Ho6 Ni16 Si7 [Fm-3m] by DFT (r2SCAN) → shear modulus 76 GPa, Young's modulus 197 GPa
LiNi2AlO6 [C2/m] by r²SCAN+U+rVV10 → volume 10 Å³ per atom